Compound; System; Functional; Remark; Result
porous OSG (SiCOH) network of composition Si27C18O45H54 with three Si atoms for every two methyl groups; one Xe atom, saddle point at a single cell's diffusion bottleneck, whose center is 2.39 Å from the closest atom of the guest-free glass, closest contact d(Xe–H) = 3.01 Å; r2SCAN+rVV10; "the glass is a bond-switching model; the gas only turns or shifts at the saddle; one of the path's saddles is unconfirmed, so the barrier may be too low; the top is approximate, as no saddle converged"; "harmonic wavenumber of the guest with the glass held still (highest mode) 50 cm-1; harmonic wavenumber of the guest with the glass held still (2nd highest mode) 40 cm-1"
amorphous SiO2 of low density; one H2O molecule, at one cell's lowest site, centred 2.69 Å from the nearest atom of the undisturbed glass, closest contact H to O 2.11 Å, at rest; r2SCAN+rVV10; the glass is a bond-switching model; "harmonic wavenumber of the guest with the glass held still (7th highest mode) 170 cm-1; harmonic wavenumber of the guest with the glass held still (8th highest mode) 150 cm-1; harmonic wavenumber of the guest with the glass held still (9th highest mode) 110 cm-1"
hydrogenated amorphous silicon carbonitride (SiCN:H) with 39% H (modelled as Si36N22C28H54); one CH4 molecule, at one cell's bottleneck, centred 1.97 Å from the nearest atom of the undisturbed glass, closest contact H to H 1.70 Å, at the transition state; r2SCAN+rVV10; the glass is a bond-switching model; "harmonic wavenumber of the guest with the glass held still (highest mode) 3280 cm-1; harmonic wavenumber of the guest with the glass held still (2nd highest mode) 3150 cm-1; harmonic wavenumber of the guest with the glass held still (3rd highest mode) 3130 cm-1; harmonic wavenumber of the guest with the glass held still (4th highest mode) 3020 cm-1; harmonic wavenumber of the guest with the glass held still (5th highest mode) 1560 cm-1; harmonic wavenumber of the guest with the glass held still (6th highest mode) 1550 cm-1"
amorphous carbon hydrogenated to 36 at.% H (model composition C96H54); one NH3 molecule, at the transition state in the bottleneck of one cell, centered 1.77 Å from the nearest atom of the unperturbed glass, shortest contact H···H 1.65 Å; r2SCAN+rVV10; "the glass is a bond-switching model; for the intact gas, which may also react with the glass"; "harmonic wavenumber of the guest with the glass held still (highest mode) 3630 cm-1; harmonic wavenumber of the guest with the glass held still (2nd highest mode) 3610 cm-1; harmonic wavenumber of the guest with the glass held still (3rd highest mode) 3490 cm-1; harmonic wavenumber of the guest with the glass held still (4th highest mode) 1670 cm-1; harmonic wavenumber of the guest with the glass held still (5th highest mode) 1650 cm-1; harmonic wavenumber of the guest with the glass held still (6th highest mode) 1140 cm-1"